r2SCAN molecular dynamics run on (110)-oriented molybdenum with 4.8 × 10¹⁴ chlorine atoms/cm² added to its bare surface, recoil ejection of Mo from the surface, Mo launched straight out along the surface normal, E_recoil = 9.989 eV, 10×Mo-Mo + 2×Mo-Cl bonds, 1.82 Å under the highest atom, A = 0.84 nm², T = 0 K, one run finished: kinetic energy of the Mo along the normal (at 13.31 fs) = 8.42 eV, kinetic energy of the Mo along the normal (at 25.01 fs) = 5.84 eV, kinetic energy of the Mo along the normal (at 42.11 fs) = 3.90 eV, kinetic energy of the Mo along the normal (at 62.17 fs) = 2.87 eV, kinetic energy of the Mo along the normal (at 85.78 fs) = 1.97 eV, kinetic energy of the Mo along the normal (at 112.5 fs) = 1.27 eV